{"compound": "Y6Sb5Se", "space_group": "C2/m", "system": "As-on-Sb substitution (site 2 of 3), sublattice concentration 1/15", "method": "DFT-r2SCAN", "a [Å]": 7.508, "length of lattice vector b [Å]": 12.98, "lattice parameter c [Å]": 7.491, "average nearest-neighbor distance at the 6-coordinate dopant site [Å]": 2.962, "volume change per atom [%]": -0.972}
{"compound": "Li2IrCl6", "space_group": "R-3", "system": "S-on-Cl substitution, x_S = 4.17%", "method": "r2SCAN+rVV10", "remark": "doubtful", "a [Å]": 6.161, "lattice parameter c [Å]": 16.80, "average nearest-neighbor distance at the 3-coordinate dopant site [Å]": 2.633, "volume change per atom [%]": 0.235}
{"compound": "MgTe", "space_group": "R3m", "method": "DFT-HSE06", "a [Å]": 4.575, "lattice parameter c [Å]": 33.53}
{"compound": "MgPd2As", "space_group": "Cmcm", "method": "DFT-r2SCAN", "a [Å]": 3.399, "length of lattice vector b [Å]": 10.69, "lattice parameter c [Å]": 7.210, "mass density [g cm⁻³]": 7.911, "average nearest-neighbor distance ⟨d_NN⟩ [Å]": 2.591, "smallest interatomic separation [Å]": 2.520}
{"compound": "Y2PtZn3", "space_group": "Pmm2", "method": "DFT-r2SCAN", "a [Å]": 3.598, "length of lattice vector b [Å]": 4.389, "lattice parameter c [Å]": 7.593}
{"compound": "Ti8O15", "space_group": "P-1", "system": "N substituting for O (site 14 of 15), 1 in 30", "method": "DFT-r2SCAN", "a [Å]": 5.531, "length of lattice vector b [Å]": 7.116, "lattice parameter c [Å]": 13.39, "average nearest-neighbor distance at the 3-coordinate dopant site [Å]": 1.901, "volume change per atom [%]": -0.070}
{"compound": "RhCu5", "space_group": "P4/mmm", "method": "DFT-r2SCAN", "a [Å]": 2.596, "lattice parameter c [Å]": 10.61, "mass density [g cm⁻³]": 9.771, "average nearest-neighbor distance ⟨d_NN⟩ [Å]": 2.526, "smallest interatomic separation [Å]": 2.510}
{"compound": "La2Au3ZnGa4", "space_group": "P-4m2", "method": "DFT-r2SCAN", "a [Å]": 4.400, "lattice parameter c [Å]": 10.61}
{"compound": "Rb2PtH6", "space_group": "Fm-3m", "method": "DFT-HSE06", "a [Å]": 8.551, "mass density [g cm⁻³]": 3.952, "average nearest-neighbor distance ⟨d_NN⟩ [Å]": 1.956, "smallest interatomic separation [Å]": 1.639}
{"compound": "WMo6", "space_group": "I4/mmm", "method": "DFT-r2SCAN", "a [Å]": 3.152, "lattice parameter c [Å]": 22.08, "mass density [g cm⁻³]": 11.50, "average nearest-neighbor distance ⟨d_NN⟩ [Å]": 2.730, "smallest interatomic separation [Å]": 2.729}
{"compound": "LiSr2RuO6", "space_group": "Fm-3m", "method": "DFT-r2SCAN", "a [Å]": 7.793}
{"compound": "LaY3O6", "space_group": "R3", "system": "Hf-on-La substitution, sublattice concentration 1/4", "method": "DFT-r2SCAN", "a [Å]": 5.872, "lattice parameter c [Å]": 14.91, "average nearest-neighbor distance at the 6-coordinate dopant site [Å]": 2.224, "volume change per atom [%]": -2.407}
{"compound": "DyS", "space_group": "Fm-3m", "experimental value": "a = 5.49 Å (cubic)", "method": "DFT-PBEsol", "remark": "not the ground state", "a [Å]": 5.505, "mass density [g cm⁻³]": 7.747, "average nearest-neighbor distance ⟨d_NN⟩ [Å]": 2.752, "smallest interatomic separation [Å]": 2.752}
{"compound": "Ba3RuFe2O9", "space_group": "P-3m1", "method": "DFT-r2SCAN", "a [Å]": 5.640, "lattice parameter c [Å]": 6.921, "mass density [g cm⁻³]": 6.696, "average nearest-neighbor distance ⟨d_NN⟩ [Å]": 2.142, "average distance between Ba and its 12 nearest neighbours [Å]": 2.822}
{"compound": "ZrW2O8", "space_group": "Pmn21", "system": "Cl-on-O substitution (site 4 of 6), sublattice concentration 1/32", "method": "DFT-HSE06", "a [Å]": 5.917, "length of lattice vector b [Å]": 7.340, "lattice parameter c [Å]": 9.216, "mean shortest interatomic distance from the doping site [Å]": 2.348, "volume change per atom [%]": 0.613}
{"compound": "Ga2AlN2As", "space_group": "P3m1", "system": "Zn substituting for Al (3-fold site), 1 in 6", "method": "DFT-r2SCAN", "a [Å]": 3.387, "lattice parameter c [Å]": 17.31, "average nearest-neighbor distance at the 3-coordinate dopant site [Å]": 2.162, "volume change per atom [%]": 0.140}